Computed values

Crystal  Symmetry  Method  Remark  Highest Γ-point phonon frequency [1/cm]
SrGe<sub>3</sub>Te<sub>4</sub>  Pm  MACE-MPA-0 (machine-learned potential)  without LO-TO splitting  172
TaTi<sub>5</sub>C<sub>2</sub>  Pm  PET-OMat-S (machine-learned potential)  without LO-TO splitting  685
LaAu<sub>4</sub>Ge<sub>3</sub>  P4/mmm  HSE06 hybrid DFT  without LO-TO splitting  243
C<sub>6</sub>H<sub>10</sub>O<sub>3</sub>  P3<sub>2</sub>  PET-OMat-S+D3(BJ) (machine-learned potential)  without LO-TO splitting  3274